First-principles data

[DFT-HSE06] cubic Hf₃N₄, Ag substituting for Hf (Ag_Hf), substituted fraction x = 1/24 (remark: doubtful: it includes the strain energy of another functional's geometry): energy of substitution = 10.44 eV
[DFT-PBEsol] Co2InAg3Cu4 (Amm2): DOS near EF (about ±0.4 eV) = 0.694 states/eV per atom, spin polarization near the Fermi level = -52.15 %, largest local magnetic moment (spin contribution) = 1.538 μ_B
[DFT-r2SCAN] Li₄RuH₆ (R3̄c), neutral Li vacancy (V_Li) (6-fold site), 44-atom cell, μi = μi(pure element): defect formation energy = 2.83 eV
[DFT-r2SCAN] Zr₆IrCu₅ (Cmmm), (010) face, 20.4 Å thick film: mean distance to the closest neighbouring atom = 2.722 Å, separation of the film's two opposite outermost atomic planes = 18.52 Å, min. internuclear distance = 2.670 Å
[MS0] Mg₂Zn₂SeTe₃ (P1), Cu substituting for Mg (Cu_Mg) (next to 1 Se and 3 Te), substituted fraction x = 1/12: calculated widest band gap in the vicinity of the Fermi level = 1.053 eV, calculated HOMO-LUMO gap = 0.000 eV
[DFT-HSE06] WSTe, sheet: calculated widest band gap in the vicinity of the Fermi level = 1.716 eV, calculated HOMO-LUMO gap = 1.716 eV
[PET-OMat-S (machine-learned potential)] La₄SiAs₂Se (P2/m): formation energy per atom = -1.46 eV atom⁻¹
[AM05] NiAuIn₄ (P4/mmm), (101) face, 3.7 Å thick film: DOS near EF (about ±0.2 eV) = 0.633 states/eV per atom